Calculated properties

| formula | symmetry | method | equilibrium electron-hole pair density of the undoped crystal at 300 K [cm⁻³] | equilibrium electron-hole pair density of the undoped crystal at 600 K [cm⁻³] | equilibrium electron-hole pair density of the undoped crystal at 900 K [cm⁻³] |
|---|---|---|---|---|---|
| CdHgSe<sub>2</sub> | P3m1 | HSE06 with spin–orbit coupling | 2.4e+14 | 7.8e+16 | 7.4e+17 |